triclinic Ti2ZrO6 (P1) by derived from HSE06, and from the study of self-trapping (r2SCAN, with the carrier's self-interaction removed), with any spin-orbit correction => calculated band gap (including any spin-orbit correction) minus the self-trapped electron level depth 3.21 eV
scheelite-type MoSrO4 (I41/a) by derived from HSE06, and from the study of self-trapping (r2SCAN, with the carrier's self-interaction removed), with any spin-orbit correction => calculated band gap (including any spin-orbit correction) minus the self-trapped electron level depth 3.48 eV